DFT-PBEsol gives trigonal Mg2SiO4 (P-3m1) a directionally averaged hole effective mass (harmonic mean) of 3.231 mₑ.
DFT (r2SCAN) predicts that orthorhombic Ca3NbN3 (Cmcm) (remark: doubtful) has a directionally averaged hole effective mass (harmonic mean) of 0.500 mₑ.
DFT (r2SCAN) gives InVO4-V (+2% biaxial strain in the (100) plane, other dimensions held) a directionally averaged hole effective mass (harmonic mean) of 1.300 mₑ, a strain-induced change in total energy of 9.778 meV atom⁻¹ and a mean in-plane stress σ∥ (positive = tensile) of 7.325 GPa.
SG4 predicts that tetragonal Al7N2P5 (I-4m2) (on the lattice of Ga7N2P5) has a directionally averaged hole effective mass (harmonic mean) of 0.357 mₑ.
DFT (r2SCAN) predicts that Na2InH5 (P4/mmm) has a directionally averaged hole effective mass (harmonic mean) of 0.725 mₑ.
DFT (r2SCAN) predicts that rhombohedral BiFeO3 (+4.5% shear strain between [1-100] and [0001]) (remark: doubtful) has a directionally averaged hole effective mass (harmonic mean) of 1.287 mₑ.
DFT-PBEsol gives rhombohedral ScC3O6H3 (R3m) (remark: doubtful) a directionally averaged hole effective mass (harmonic mean) of 1.393 mₑ.
GLLB-SC predicts that hexagonal ordered Si0.5Ge0.5 (P-6m2) (+0.75% biaxial strain in the (10-10) plane) has a directionally averaged hole effective mass (harmonic mean) of 0.195 mₑ.
DFT (r2SCAN) gives tetragonal Ta2Co2AlBi (I-42d) (remark: doubtful) a directionally averaged hole effective mass (harmonic mean) of 0.974 mₑ.
DFT (LDA) gives rhombohedral InGaAl5As7 (R3m) a directionally averaged hole effective mass (harmonic mean) of 0.227 mₑ.
WC gives hexagonal perovskite BaNiO3 (remark: doubtful) a directionally averaged hole effective mass (harmonic mean) of 2.115 mₑ.
DFT-PBEsol gives rhombohedral Zn3Y2O6 (R3m) (remark: doubtful) a directionally averaged hole effective mass (harmonic mean) of 1.538 mₑ.
TASK predicts that GaBN2 (P-6m2) (at 2 GPa) (remark: doubtful) has a directionally averaged hole effective mass (harmonic mean) of 0.507 mₑ.
DFT-PBEsol gives monoclinic Pb6Cd4Se4TeS5 (Pm) (remark: doubtful: the gap is so narrow that the bands may be inverted) a directionally averaged hole effective mass (harmonic mean) of 0.253 mₑ.
r2SCAN+D3(BJ) gives alpha-KrF2 (at 1 GPa) (remark: doubtful) a directionally averaged hole effective mass (harmonic mean) of 2.883 mₑ.
DFT-PBEsol predicts that trigonal CaSn2Te3 (P-3m1) has a directionally averaged hole effective mass (harmonic mean) of 0.121 mₑ, a VRH shear modulus G of 26.36 GPa, a polycrystalline Young's modulus (Hill) of 66.11 GPa, an elastic modulus C11 of 77.35 GPa and an elastic modulus C12 of 20.85 GPa.
DFT-PBEsol predicts that tetragonal Na3PO4 (I-42m) (on the lattice of Ag3PO4) has a directionally averaged hole effective mass (harmonic mean) of 4.897 mₑ.
r2SCAN+D3(BJ) predicts that trigonal HgInTeI (P3m1) (-0.8% biaxial strain in the (0001) plane) has a directionally averaged hole effective mass (harmonic mean) of 0.358 mₑ, a strain-induced change in total energy of 0.721 meV atom⁻¹ and a mean in-plane stress σ∥ (positive = tensile) of -0.395 GPa.
TM gives monoclinic Rb2SrCaAsP (Pm) (-1.5% uniaxial strain along [100]) a directionally averaged hole effective mass (harmonic mean) of 1.035 mₑ.
rVV10 predicts that C5H6N2O5 (P-1) has a directionally averaged hole effective mass (harmonic mean) of 2.186 mₑ.
DFT (LDA) predicts that K2BrI (P4/mmm) has a directionally averaged hole effective mass (harmonic mean) of 0.905 mₑ, a VRH shear modulus G of 8.16 GPa, a polycrystalline Young's modulus (Hill) of 21.19 GPa, an elastic modulus C11 of 28.43 GPa and an elastic modulus C12 of 19.93 GPa.
DFT-PBEsol gives tetragonal CaSb2O4 (I4/mmm) a directionally averaged hole effective mass (harmonic mean) of 2.359 mₑ.
TASK gives triclinic GaSe2 (P1) a directionally averaged hole effective mass (harmonic mean) of 0.907 mₑ.
r2SCAN+D3(BJ) gives monoclinic C3Cl3N3 (C2/c) (at 2 GPa) (remark: doubtful) a directionally averaged hole effective mass (harmonic mean) of 1.493 mₑ.
r2SCAN+D3(BJ) gives rhombohedral Ge2S3H2 (R-3) (+1.5% biaxial strain in the (0001) plane) (remark: doubtful: two programs disagree under rev-vdW-DF2) a directionally averaged hole effective mass (harmonic mean) of 7.579 mₑ.
DFT (LDA) gives tetragonal ordered Sn0.625Ge0.375O (P4mm) (+0.75% biaxial strain in the (001) plane) (remark: doubtful: the gap is so narrow that the bands may be inverted) a directionally averaged hole effective mass (harmonic mean) of 2.082 mₑ.
LAK predicts that cubic ordered Zr0.75Ti0.25O2 (P-43m) (remark: doubtful) has a directionally averaged hole effective mass (harmonic mean) of 2.511 mₑ.
r2SCAN+rVV10 predicts that NiPt3O8 (P-3m1) (+2.25% biaxial strain in the (0001) plane, other dimensions held) has a directionally averaged hole effective mass (harmonic mean) of 2.681 mₑ, a strain-induced change in total energy of 15.53 meV atom⁻¹ and a mean in-plane stress σ∥ (positive = tensile) of 10.08 GPa.
DFT (r2SCAN) predicts that trigonal BAl2P2As (P3m1) has a directionally averaged hole effective mass (harmonic mean) of 0.325 mₑ, a VRH shear modulus G of 60.58 GPa, a polycrystalline Young's modulus (Hill) of 150.5 GPa, an elastic modulus C11 of 177.6 GPa and an elastic modulus C12 of 52.82 GPa.
DFT-PBEsol gives antiferroelectric PbZrO3 (+3% biaxial strain in the (001) plane) a directionally averaged hole effective mass (harmonic mean) of 0.668 mₑ, a strain-induced change in total energy of 16.97 meV atom⁻¹ and a mean in-plane stress σ∥ (positive = tensile) of 5.774 GPa.
DFT (r2SCAN) gives orthorhombic Cu4CdHgBr8 (Amm2) a directionally averaged hole effective mass (harmonic mean) of 0.780 mₑ and a 50th-percentile optical transition energy of 5.324 eV.
BEEF-vdW gives orthorhombic TlAuSe (Cmcm) a directionally averaged hole effective mass (harmonic mean) of 0.668 mₑ.